Si42C10O64 model of amorphous silicon oxycarbide containing 9 at.% carbon and no hydrogen, reaction Si-O + CH3OH → Si-OCH3 + H-O of one molecule with one Si-O bond, transition state for one 1.67 Å Si–O bond chosen for a low TS energy, attacked Si bonded to 4 O, leaving O bonded to 2 Si with a bond angle of 158°
functional: r2SCAN+rVV10
remark: the glass is a bond-switching model
magnitude of the imaginary frequency with all other glass atoms fixed: 99 1/cm
leaving-group distance d(Si–O_lg) at the attacked Si: 2.15 angstrom
distance of the molecule's oxygen atom from the attacked silicon atom: 1.77 angstrom
separation between the incoming molecule's O and the transferred H: 1.03 angstrom
d(O_leaving–H_transferred): 1.50 angstrom

a-SiO2 with 4.1 surface OH sites per nm², band of the Si-O stretch of OH bonded to Si (mixed with the antisymmetric Si-O stretch of OH bonded to Si; bend of OH bonded to Si; the higher in wavenumber of 2 such; one mode per cell), A_cell = 1.5 nm²
functional: r2SCAN+rVV10
remark: one small patch, and a learned potential made the glass
mean internuclear distance r of the bonds taking part in the stretch: 1.594 angstrom
bond-projected interatomic force constant in Cartesian coordinates: 32.4 eV/Å²
proportion of the band due to the named motion: 35 %